Calculated properties

When LaGaTe2 in Pmn2_1, no. 31 is calculated with r²SCAN, the onset of strong absorption (10 per μm) is 1.786 eV, the reflectance at 589 nm is 45.19 %, the refractive index at 193 nm is 1.026 and the extinction coefficient at 193 nm is 2.244. We ran HSE06 on Cd3S2Se in Cc and found that its onset of strong absorption (10 per μm) is 3.317 eV, its reflectance at 589 nm is 21.11 %, its refractive index at 589 nm is 2.686, its extinction coefficient at 589 nm is 0.181, its refractive index at 193 nm is 2.669 and its extinction coefficient at 193 nm is 1.671. When magnesium metastannate (MgSnO3) in Cmcm, no. 63 is calculated with GW (G0W0 from r2SCAN), the onset of strong absorption (10 per μm) is 5.398 eV, the reflectance at 589 nm is 9.053 %, the refractive index at 589 nm is 1.861, the extinction coefficient at 589 nm is 0.000, the refractive index at 193 nm is 2.107 and the extinction coefficient at 193 nm is 0.279. When CsLaCdS3 in Cmcm, no. 63 is calculated with SOGGA, the onset of strong absorption (10 per μm) is 3.228 eV, the reflectance at 589 nm is 19.48 %, the refractive index at 589 nm is 2.580, the extinction coefficient at 589 nm is 0.000, the refractive index at 193 nm is 2.107 and the extinction coefficient at 193 nm is 1.667.